Simulation summary

Compound & Case & Theory & Remark & Initial-state Ga 1s binding-energy shift (relative to its element's mean in the defect-free film) [eV] & Initial-state Ga 1s binding-energy shift (relative to the same atom without the defect) [eV] \\
\hline
low-density non-crystalline InGaZnO₄ (mass density 5.53 g/cm³) & Ga atom (bonded to 3 O and 1 H; to 4 O without the defect; 1.70 Å from the defect) at an O vacancy holding one H (charge -1; as H on metal; the missing O was bonded to 1 Ga and 2 Zn; nearest metals Zn at 1.8 Å, Zn at 2.5 Å, Ga at 2.7 Å, Zn at 3.4 Å and Ga at 3.8 Å) & r²SCAN & not checked against measurements; a learned potential made the glass; metals trap two of the electrons, and in HSE06 such forms are almost never as stable as charge +1; without the cell's charged background, about 0.2 eV higher per unit of positive charge; with the core hole its sign may differ & -0.11 & 0.56 \\